Calculated properties

According to DD-PBE0 on HSE06 geometries, a Mn-for-Si substitution in beta-silicon nitride (charge 0, spin 3/2, about Cs symmetry, nucleus: N with 2 Si at 1.72 Å and 1 Mn at 1.83 Å, 1.83 Å from the atom with the most spin) has an a_iso(¹⁴N) of -4.56 MHz, a dipolar hyperfine coupling T of ¹⁴N (A∥ = A_iso + 2T) of 2.02 MHz, a ¹⁴N nuclear quadrupole coupling constant of -2.76 MHz and a spin density integrated over the atom's Voronoi cell of -0.001 electrons.

According to r²SCAN on HSE06 geometries, O on N's site next to interstitial H in Si2N2O in Cmc21 (charge -1, spin 1/2, about C1 symmetry, nucleus: N with 3 Si at 1.69 to 1.82 Å, 1.82 Å from the atom with the most spin) (remark: this charge is never the stable one; in a test radical the isotropic part was over 25% off the all-electron value) has an a_iso(¹⁴N) of 56.0 MHz and a dipolar hyperfine coupling T of ¹⁴N (A∥ = A_iso + 2T) of 4.39 MHz.

At the r²SCAN on HSE06 geometries level, H in an interstitial position next to a N-for-O substitution in quartz (silica) in #154 (charge +1, spin 1/2, about C1 symmetry, nucleus: N with 1 H at 1.03 Å and 2 Si at 1.80 to 1.81 Å, part of the defect and with the most spin) (remark: in a test radical the isotropic part was over 25% off the all-electron value) shows an a_iso(¹⁴N) of 54.9 MHz and a dipolar hyperfine coupling T of ¹⁴N (A∥ = A_iso + 2T) of 41.0 MHz.

According to HSE06 hybrid DFT, a N-for-O substitution in α-quartz germanium dioxide (charge 0, spin 1/2, about C1 symmetry, nucleus: N with 2 Ge at 1.82 to 1.83 Å, part of the defect and with the most spin) has an a_iso(¹⁴N) of 26.0 MHz, a dipolar hyperfine coupling T of ¹⁴N (A∥ = A_iso + 2T) of 41.6 MHz, a spin density integrated over the atom's Voronoi cell of 0.924 electrons, a local s-channel spin population (PAW-sphere projection) of 0.021 electrons and a net p-electron spin within the atom's projector augmented-wave sphere of 0.575 electrons.

According to HSE06 hybrid DFT, H in an interstitial position next to a missing B atom in h-boron nitride in #194 (at the measured lattice, charge 0, spin 1, about C2v symmetry, nucleus: N with 3 B at 1.44 to 1.45 Å, 2.36 Å from the atom with the most spin, mean of 2 alike, the higher in isotropic coupling's size of 2 such) has an a_iso(¹⁴N) of 6.93 MHz, a dipolar hyperfine coupling T of ¹⁴N (A∥ = A_iso + 2T) of 1.53 MHz, a spin density integrated over the atom's Voronoi cell of 0.046 electrons, a local s-channel spin population (PAW-sphere projection) of 0.005 electrons and a net p-electron spin within the atom's projector augmented-wave sphere of 0.036 electrons.

According to DD-PBE0 on HSE06 geometries, Ga on N's site in wurtzite GaN in P63mc (charge +2, spin 1, about C3v symmetry, nucleus: N with 4 Ga at 1.92 to 1.95 Å, 6.41 Å from the atom with the most spin, mean of 6 alike) has an a_iso(¹⁴N) of 0.86 MHz, a dipolar hyperfine coupling T of ¹⁴N (A∥ = A_iso + 2T) of 0.24 MHz and a spin density integrated over the atom's Voronoi cell of 0.009 electrons.

At the DD-PBE0 on HSE06 geometries level, a C-for-N substitution in aluminum nitride (charge +1, spin 1, about C1 symmetry, nucleus: N with 4 Al at 1.87 to 1.90 Å, 3.05 Å from the atom with the most spin) shows an a_iso(¹⁴N) of 2.04 MHz, a dipolar hyperfine coupling T of ¹⁴N (A∥ = A_iso + 2T) of 1.72 MHz, a ¹⁴N nuclear quadrupole coupling constant of 0.36 MHz and a spin density integrated over the atom's Voronoi cell of 0.059 electrons.

According to r²SCAN on HSE06 geometries, F on O's site next to N on O's site in wurtzite ZnO in P63mc (charge +1, spin 1/2, about Cs symmetry, nucleus: N with 4 Zn at 1.91 to 2.04 Å, part of the defect and with the most spin) (remark: in a test radical the isotropic part was over 25% off the all-electron value) has an a_iso(¹⁴N) of 39.2 MHz and a dipolar hyperfine coupling T of ¹⁴N (A∥ = A_iso + 2T) of 27.7 MHz.

According to r²SCAN on HSE06 geometries, N in an interstitial position in baddeleyite-type hafnium oxide (charge 0, spin 1/2, about C1 symmetry, nucleus: N with 1 O at 1.39 Å and 3 Hf at 2.19 to 2.77 Å, part of the defect and with the most spin) (remark: in a test radical the isotropic part was over 25% off the all-electron value) has an a_iso(¹⁴N) of 47.1 MHz and a dipolar hyperfine coupling T of ¹⁴N (A∥ = A_iso + 2T) of 38.3 MHz.

According to HSE06 hybrid DFT, a missing O atom next to a N-for-O substitution in hafnium silicate in #141 (charge 0, spin 1/2, about Cs symmetry, nucleus: N with 1 Si at 1.63 Å and 2 Hf at 2.11 Å, part of the defect, 1.63 Å from the atom with the most spin) (remark: this charge is never the stable one) has an a_iso(¹⁴N) of 16.8 MHz, a dipolar hyperfine coupling T of ¹⁴N (A∥ = A_iso + 2T) of 6.47 MHz, a ¹⁴N nuclear quadrupole coupling constant of 1.19 MHz, an EFG asymmetry (Vxx − Vyy)/Vzz of 0.30, a spin density integrated over the atom's Voronoi cell of 0.113 electrons and a local s-channel spin population (PAW-sphere projection) of 0.007 electrons.

According to PBEsol on HSE06 geometries, a N-for-O substitution in anatase titanium dioxide in #141 (charge 0, spin 1/2, about C2v symmetry, nucleus: N with 3 Ti at 1.98 to 2.07 Å, part of the defect and with the most spin) (remark: this charge is never the stable one) has an a_iso(¹⁴N) of 13.2 MHz, a dipolar hyperfine coupling T of ¹⁴N (A∥ = A_iso + 2T) of 30.7 MHz, a ¹⁴N nuclear quadrupole coupling constant of 5.51 MHz and a spin density integrated over the atom's Voronoi cell of 0.719 electrons.

At the DD-PBE0 on HSE06 geometries level, N on O's site next to N on O's site in beta-Ga2O3 in C2/m (charge -1, spin 1/2, on the O site with 3 Ga at a mean 1.87 Å and the O site with 3 Ga at a mean 1.87 Å, about C2h symmetry, nucleus: N with 3 Ga at 1.85 to 1.90 Å, part of the defect and with the most spin, mean of 2 alike) (remark: this charge is never the stable one) shows an a_iso(¹⁴N) of 52.4 MHz, a dipolar hyperfine coupling T of ¹⁴N (A∥ = A_iso + 2T) of 24.4 MHz, a ¹⁴N nuclear quadrupole coupling constant of 0.82 MHz and a spin density integrated over the atom's Voronoi cell of 0.485 electrons.

According to HSE06 hybrid DFT, H in an interstitial position next to a N-for-O substitution in tetragonal rutile tin dioxide (charge +1, spin 1/2, about Cs symmetry, nucleus: N with 3 Sn at 2.10 to 2.13 Å, part of the defect and with the most spin) (remark: a lower, rearranged state exists) has an a_iso(¹⁴N) of 31.9 MHz, a dipolar hyperfine coupling T of ¹⁴N (A∥ = A_iso + 2T) of 41.7 MHz, a ¹⁴N nuclear quadrupole coupling constant of 4.13 MHz, an EFG asymmetry (Vxx − Vyy)/Vzz of 0.04, a spin density integrated over the atom's Voronoi cell of 0.937 electrons and a local s-channel spin population (PAW-sphere projection) of 0.023 electrons.

According to PBEsol on HSE06 geometries, a N-for-O substitution in hexagonal lanthanum oxide in #164 (charge 0, spin 1/2, on the O site with 6 La at a mean 2.73 Å, about D3d symmetry, nucleus: N with 6 La at 2.76 to 2.77 Å and 6 O at 3.14 to 3.15 Å, part of the defect and with the most spin) has an a_iso(¹⁴N) of 12.5 MHz, a dipolar hyperfine coupling T of ¹⁴N (A∥ = A_iso + 2T) of 32.9 MHz, a ¹⁴N nuclear quadrupole coupling constant of 5.88 MHz and a spin density integrated over the atom's Voronoi cell of 0.841 electrons.